{"formula": "elemental silicon (Si)", "case": "Sn on a lattice site neighboring a H interstitial defect (Sn_Si–H_i), charge 0, spin 1/2, about C3v symmetry, nucleus: Si with 4 Si at 2.35 to 2.36 Å, 3.95 Å from the atom with the most spin, mean of 3 alike", "xc": "HSE06", "remark": "this charge is never the stable one; sensitive to the k-mesh", "net unpaired spin inside the atomic Voronoi polyhedron [electrons]": 0.024, "integrated s spin density inside the atomic PAW sphere [electrons]": 0.001, "spin-up minus spin-down p occupation in the atom's PAW sphere [electrons]": 0.009, "integrated d spin density inside the atomic PAW sphere [electrons]": 0.001}